Calculated properties

We ran DFT-HSE06 on the TiFeP(10-10) surface (space group P-62m, hexagonal) (5.1 Å film) and found that its computed bandgap energy is 0.00 eV.

We ran DFT-HSE06 on the Cu2NiAsS4(100) surface (space group I-42m, tetragonal) (7.8 Å film) and found that its computed bandgap energy is 0.00 eV.

When the ZrAuGa(11-20) surface (space group P63mc, hexagonal) (6.5 Å film) is calculated with DFT-HSE06, the computed bandgap energy is 0.00 eV.

We ran DFT-HSE06 on the Sc2PtPdGa4(010) surface (space group Amm2, orthorhombic) (10.6 Å film) and found that its computed bandgap energy is 0.00 eV.

We ran r2SCAN+rVV10 on the YTi2Co2(100) surface (space group I4/mmm, tetragonal) (4.1 Å film) and found that its computed bandgap energy is 0.00 eV.

When TiSnS3Se (space group Imm2, orthorhombic) is calculated with DFT-r2SCAN, the computed bandgap energy is 0.00 eV.

When ZnMg3S4 (space group Fmm2, orthorhombic) is calculated with GW (G0W0 from HSE06), the computed bandgap energy is 5.05 eV.

When GaAl3N2Sb2 (space group Cmm2, orthorhombic) is calculated with DFT-HSE06, the computed bandgap energy is 0.00 eV.

We ran DFT-HSE06 on a (101)-cut slab of Ta3B2 (about 9 Å thick, with Hf for the outermost Ta) and found that its computed bandgap energy is 0.00 eV.

When SrSn2Se3 (space group Pmc21, orthorhombic) is calculated with DFT-HSE06, the computed bandgap energy is 0.69 eV.

When Ag7Al (space group I4/mmm) is calculated with HSEsol, the computed bandgap energy is 0.00 eV.

We ran DFT-HSE06 on the (001) surface of LaPd4Sn2 (space group P42/mnm) (4.2 Å film) and found that its computed bandgap energy is 0.00 eV.

We ran DFT-PBEsol on the Nb4AlGeC2(11-20) surface (space group P-6m2, hexagonal) (6.3 Å film) and found that its computed bandgap energy is 0.00 eV.

When Mg2HgZnS4 (space group I-42m) is calculated with DFT-HSE06, the computed bandgap energy is 2.80 eV.

We ran DFT-HSE06 on the ScIrSn(10-10) surface (space group P-62m, hexagonal) (6.5 Å film) and found that its computed bandgap energy is 0.00 eV.

We ran M11-L on CuAg3 (space group P63/mmc, hexagonal) and found that its computed bandgap energy is 0.00 eV.

When the In2Al2AsSb3(010) surface (space group P1, triclinic) (11.0 Å film) is calculated with DFT-r2SCAN, the computed bandgap energy is 0.87 eV.

We ran HISS on the ZrTi2SiO8(010) surface (space group Cmmm, orthorhombic) (9.7 Å film) and found that its computed bandgap energy is 3.52 eV.

We ran TM on a free-standing 2D crystal of ZrSnSe4 (space group Pmn21, orthorhombic) (2 layers) and found that its computed bandgap energy is 0.00 eV.

We ran SOGGA on InAlGaP2As (space group C2) and found that its computed bandgap energy is 1.20 eV.

When Sr2AgPdNi7Au (space group P-6m2, hexagonal) is calculated with WC, the computed bandgap energy is 0.00 eV.

When the SrPtH4(001) surface (space group Immm, orthorhombic) (3.5 Å film) is calculated with HSEsol, the computed bandgap energy is 2.57 eV.

We ran HISS on W3SeS (space group Cmcm, orthorhombic) and found that its computed bandgap energy is 0.00 eV.

We ran DFT-HSE06 on the K2CuNbSe4(100) surface (space group Fddd, orthorhombic) (4.3 Å film) (remark: doubtful: a missing or small moment may come from starting with too little spin, or none) and found that its computed bandgap energy is 0.00 eV.

In the lab, bulk ZrSi (B27, Pnma) shows a band gap of 0 eV (metallic, no gap). We ran HISS on the beta-ZrSi(100) surface (space group Cmcm, orthorhombic) (11.2 Å film) and found that its computed bandgap energy is 0.00 eV.

We ran DFT-HSE06 on a (10-10)-cut slab of Cu7Zn2 (about 12 Å thick, with Ag for the outermost Cu) and found that its computed bandgap energy is 0.00 eV.

When VRh (space group Cmmm) is calculated with DFT-HSE06, the computed bandgap energy is 0.00 eV.

We ran DFT-HSE06 on RuCoCu2 (space group P4/mmm, tetragonal) and found that its computed bandgap energy is 0.00 eV.

When the (101) surface of InBi (space group P4/nmm) (13.8 Å film) is calculated with DFT-HSE06, the computed bandgap energy is 0.00 eV.

We ran HSEsol+SOC on the Cs2OsO2F4(010) surface (space group C2/m, monoclinic) (12.6 Å film) and found that its computed bandgap energy is 2.70 eV.

When In2Ga2TeS3 (space group Fmm2, orthorhombic) is calculated with DFT-HSE06, the computed bandgap energy is 0.27 eV.

We ran r2SCAN+SOC on the Y3Pt2AuZn3(10-10) surface (space group P-62m, hexagonal) (6.3 Å film) and found that its computed bandgap energy is 0.00 eV.